Calculated properties

## SnInAgTeSe3 [P1]
MACE-MPA-0+D3(BJ) (machine-learned potential) results
transverse elastic wave velocity in the polycrystal: 1.539 km/s
θ_D^el: 166.9 K

## WO3 [Pm-3m], +2.25% shear strain between [001] and [110]
GGA-PBEsol results
wavenumber of the lowest-lying optical phonon at the Brillouin zone centre (negative if imaginary): -257.0 cm⁻¹

## Pt5SiAs [P4/mmm], in the Ni5SiAs lattice
MACE-MPA-0 (machine-learned potential) results
remark: without LO-TO splitting
top zone-centre optical mode: 417 cm⁻¹

## Zn4AuPd3 [P4/mmm]
r²SCAN+SOC results
D(E) averaged from about 0.2 eV below to about 0.2 eV above E_F: 0.242 states/eV per atom

## Sn2InPd9 [P-3m1]
rev-vdW-DF2 results
theoretical E_gap: 0.00 eV

## CdCa2SeO6 [R-3]
HSE06 hybrid DFT results
theoretical E_gap: 3.22 eV

## SnNiPtSc [F-43m]
GGA-PBEsol results
D(E) averaged from about 0.2 eV below to about 0.2 eV above E_F: 0.584 states/eV per atom
Fermi velocity averaged over the Fermi surface: 4.554 10⁵ m/s
G_VRH: 29.07 GPa
E_VRH: 82.04 GPa
stiffness matrix element C11: 163.9 GPa
stiffness matrix element C12: 148.8 GPa

## W2InCsO8 [P-3m1]
r2SCAN meta-GGA results
a-axis lattice constant: 5.900 Å
lattice parameter c: 8.117 Å
density: 5.044 g/cm^3
average nearest-neighbour interatomic distance: 1.922 Å
shortest In–neighbor distance in the first coordination shell: 2.130 Å
d_max from In to its first coordination shell: 2.130 Å

## Cu4Ti3Zr [P4mm], in the ZrTi3Au4 lattice
r2SCAN meta-GGA results
phonon-induced electrical resistivity parallel to the basal plane at 300 K: 36.16 μΩ cm
c-axis electron-phonon resistivity at 300 K: 65.78 μΩ cm
electronic mean free path ℓ at 300 K: 3.783 nm

## NiFe2W [P4/mmm]
PBEsol+DMFT results
maximum dynamically screened moment of a d shell in the paramagnetic state: 0.638 Bohr magnetons
largest instantaneous d-shell moment m_inst: 1.883 Bohr magnetons
QP mass enhancement: 1.863

## Zn3CuBa [I4mm]
r²SCAN+SOC results
theoretical E_gap: 0.00 eV

## BeMgZn2Te4 [P-42m]
r2SCAN meta-GGA results
a-axis lattice constant: 6.124 Å
lattice parameter c: 6.026 Å
density: 4.956 g/cm^3
average nearest-neighbour interatomic distance: 2.568 Å

## Pd3TiSc2 [Cmmm]
HSE03 results
D(E) averaged from about 0.2 eV below to about 0.2 eV above E_F: 0.600 states/eV per atom

## SnSb2Te4 [R-3m], +2.4% (0001) biaxial strain, out-of-plane dimension fixed
HSE06 hybrid DFT results
theoretical minimum direct energy gap: 0.622 eV

## CdAuKS2 [P2/c]
DFT-LDA results
effective mass of electrons: 0.42 m_e

## NaF2H [P63/mmc]
GW (G₀W₀@PBE) results
theoretical E_gap: 11.84 eV